Computed values

LaTi₂In₃ (space group P4/mmm, no. 123), on the lattice of LaSc2In3 | DFT-HSE06 | theoretical bandgap energy: 0.00 eV
Nb₂Ta₂CN₃ (space group Pm, no. 6) | DFT-HSE06 | theoretical bandgap energy: 0.00 eV
Mg₂Zn₃SSe₄ (space group R3m, no. 160), -1.6% biaxial strain in the (10-10) plane | DFT-PBEsol | theoretical bandgap energy: 1.53 eV
zinc silicon nitride (space group R3m, no. 160), at 10 GPa | r²SCAN+D4 | theoretical bandgap energy: 1.39 eV
Co₃IrSb₄TeSe₃ (space group R3, no. 146) | MS2 | theoretical bandgap energy: 0.74 eV
CdHfN₂ (space group R-3m, no. 166) | DFT-HSE06 | theoretical bandgap energy: 2.82 eV
PtRh₂Zn (space group Cmmm, no. 65) | DFT-HSE06 | theoretical bandgap energy: 0.00 eV
NiWB₂ (space group Pm, no. 6) | MS0 | theoretical bandgap energy: 0.00 eV
AlB₃N₄ (space group P-43m, no. 215), +3% uniaxial strain along [111] | DFT-r2SCAN | theoretical bandgap energy: 4.05 eV
zinc metagermanate (space group R-3, no. 148), on the lattice of ZnSnO3 | DFT-HSE06 | theoretical bandgap energy: 2.81 eV
BaScO₃ (space group Pm-3m, no. 221) | DFT-r2SCAN | theoretical bandgap energy: 0.00 eV
Au2C (space group P63/mmc), on the lattice of Au2B | MS-B86bl | theoretical bandgap energy: 0.00 eV